Compound & Case & Functional & Remark & C_Q(¹⁷O) [MHz] \\
\hline
non-crystalline In–Ga–Zn oxide with [In]:[Ga]:[Zn] = 2:3:1 & O atom (bonded to 3 Ga; 2.53 Å from the defect) at an O vacancy (charge +2; the missing O was bonded to 2 In, 1 Ga and 1 Zn; nearest metals In at 2.1 Å, Ga at 2.2 Å, In at 2.3 Å, Zn at 2.6 Å and In at 3.2 Å) & LAK on r2SCAN geometries & such values missed their lab check; a learned potential made the glass & 4.29 \\